formula	symmetry	system	method	result	measured
m-lanthanum orthoniobate	-	-	r²SCAN+rVV10	density 5.94 g/cm^3; formation energy with respect to competing phases -84 meV per atom; E_coh 7.20 eV per atom	density 5.906 g/cm³ (monoclinic, powder, X-ray density, XRD unit cell)
Ge1 Mg2 S4	No. 227	-	DFT-r2SCAN	density 3.03 g/cm^3; formation energy with respect to competing phases 109 meV per atom; E_coh 3.79 eV per atom	-
Bi2 Hf4 Ir1 Li1	No. 140	spin-unpolarized	DFT-r2SCAN	density 13.07 g/cm^3; E_coh 5.33 eV per atom; DOS at EF 0.763 per eV per atom	-
Mg1 Rh1 Sb1	No. 62	-	DFT-r2SCAN	density 7.30 g/cm^3; formation energy with respect to competing phases 101 meV per atom; E_coh 3.74 eV per atom; DOS at EF 0.36 per eV per atom	-
Al1 C4 Y1 Zr4	No. 160	-	DFT-r2SCAN	density 5.66 g/cm^3; formation energy with respect to competing phases 98 meV per atom; E_coh 6.89 eV per atom; DOS at EF 0.33 per eV per atom	-
Ac1 Ca3 Cu3 Si3	No. 11	-	DFT-r2SCAN	density 4.55 g/cm^3; formation energy with respect to competing phases 18 meV per atom; E_coh 4.01 eV per atom; DOS at EF 0.36 per eV per atom	-
θ-CuAl2	I4/mcm	-	DFT-r2SCAN	density 4.52 g/cm^3; formation energy with respect to competing phases 52 meV per atom; E_coh 3.85 eV per atom; DOS at EF 0.32 per eV per atom	density 4.34 g/cm³ (θ, tetragonal)
B3 Hg2 Rh4	No. 25	-	r²SCAN+rVV10	density 12.01 g/cm^3; E_coh 5.10 eV per atom; DOS at EF 0.287 per eV per atom	-
Ba2Ca2GeSbF	I4mm	-	DFT-r2SCAN	density 4.50 g/cm^3; formation energy with respect to competing phases 3 meV per atom; E_coh 3.91 eV per atom; DOS at EF 0.01 per eV per atom	-
Ca1 Rb1 Sb1	No. 129	-	r²SCAN+rVV10	density 3.40 g/cm^3; formation energy with respect to competing phases -85 meV per atom; E_coh 2.94 eV per atom	-
perovskite NdRhO3	Pnma	-	DFT-r2SCAN	density 8.05 g/cm^3; formation energy with respect to competing phases -67 meV per atom	-
Nd2 S2 Te1	No. 164	-	r²SCAN+rVV10	density 5.55 g/cm^3; formation energy with respect to competing phases 2 meV per atom	-